Computed values

[N12] PdAu3Cu2In3 (space group P-62m), neutral Cu interstitial, 27-atom host supercell: DOS within ~0.4 eV of EF = 0.326 states/eV per atom
[r²SCAN] Sr2SbSnP (010) surface (space group P21/m), 13.2 Å slab: CBM depth below vacuum = 3.48 eV
[PBEsol] VPd, (001) thin film, slab thickness of about 12 Å: DOS within ~0.2 eV of EF = 1.255 states/eV per atom
[r2SCAN+D3(BJ)] NbCoTe2 (space group P3m1), two-dimensional crystal, layer number N = 1: computed Eg^dir = 0.455 eV